Simulation summary

TaSi2 (#180), Ru atom occupying a Si lattice site (RuSi) by PBEsol on r²SCAN geometries (remark: not checked against measurements) → defect formation energy of dissolved Ru, chemical potentials fixed by bulk Ru and bulk Si 1.64 eV
CuAl2 (#140), boron trapped by the aluminum vacancy, B next to 4 Al and 4 Cu, including the vacancy's formation, B taken from α-rhombohedral B, removed Al referred to the pure element by r2SCAN (remark: not checked against measurements) → energy of solution ΔE_sol (ZPE not included) 1.91 eV
organosilicate glass (SiCOH) with CH2 as a quarter of its bridges (modelled as Si32C16O48H32), one Ar atom, at one cell's lowest site, centred 2.8 Å from the nearest atom of the undisturbed glass, closest contact Ar to H 2.83 Å by r²SCAN+rVV10 (remark: not checked against measurements; the glass is a bond-switching model) → energy of solution from the gas phase (negative if energetically favourable) -0.23 eV, zero-point vibrational energy (ZPVE) correction to the solution energy 0.00 eV
an extra Sn atom in amorphous Ti37Al27C36, relaxed from the largest voids, mean over sites by PBEsol on r²SCAN geometries (remark: not checked against measurements; a learned potential made the glass) → incorporation energy with respect to bulk Sn 1.11 eV
PtAl2 (Fm-3m), interstitial F, most stable site, F next to 2 Al and 1 Pt, F taken from HF with release of H2 by r²SCAN+rVV10 on rescaled r²SCAN geometries (remark: not checked against measurements; a lower, broken-up form of the interstitial isn't counted) → energy of solution ΔE_sol (ZPE not included) 0.98 eV, solution energy including r2SCAN zero-point energy 0.92 eV
TiSi2 (Cmcm), O trapped at a vacancy of Si, the lowest of the inequivalent Si sites, O next to 1 Si and 2 Ti, including the vacancy's formation, O taken from H2O with release of H2, removed Si referred to the pure element by RPBE on rescaled r²SCAN geometries (remark: not checked against measurements) → energy of solution ΔE_sol (ZPE not included) 1.63 eV, solution energy including r2SCAN zero-point energy 1.41 eV
AuAl2 (Fm-3m), O trapped at a vacancy of Al, O next to 3 Al, one Au atom moved from its own site to a site of Al, including the vacancy's formation, O taken from H2O with release of H2, removed Al referred to the pure element by r2SCAN (remark: not checked against measurements) → energy of solution ΔE_sol (ZPE not included) 1.61 eV, solution energy E_sol including zero-point energy 1.38 eV
an extra Pb atom in amorphous InGaZnO4, charge +2, Fermi level at mid-gap, mean over cells' lowest sites by HSE06 on r²SCAN geometries (remark: not checked against measurements; a learned potential made the glass) → solution energy relative to an isolated Pb atom -4.76 eV
ZrSi2 (#63), hydrogen trapped by the silicon vacancy, the lowest of the inequivalent Si sites, H next to 2 Zr and 2 Si, including the vacancy's formation, H taken from H2 gas, removed Si referred to the pure element by RPBE on rescaled r²SCAN geometries (remark: not checked against measurements) → energy of solution ΔE_sol (ZPE not included) 1.06 eV, solution energy including r2SCAN zero-point energy 1.08 eV
P-doped silica glass (PSG, atomic P/Si = 1/8, Si32P4O74 supercell), one H2O molecule, at one cell's lowest site, centred 1.96 Å from the nearest atom of the undisturbed glass, closest contact H to O 1.63 Å by r²SCAN+rVV10 (remark: not checked against measurements; the glass is a bond-switching model) → energy of solution from the gas phase (negative if energetically favourable) -0.62 eV, zero-point vibrational energy (ZPVE) correction to the solution energy 0.14 eV
a-SiOC with 9% C and no H, with a single Ru interstitial, charge +3, Fermi level at mid-gap, mean over cells' lowest sites by PBEsol on r²SCAN geometries (remark: not checked against measurements; the glass is a bond-switching model) → incorporation energy with respect to bulk Ru 8.89 eV, solution energy relative to an isolated Ru atom 1.13 eV
NiSi (#62), interstitial Ge atom (Ge_{i}) by RPBE on r²SCAN geometries (remark: not checked against measurements; it pushes an atom of Si off its site) → E_sol(Ge) vs. bulk Ge 3.23 eV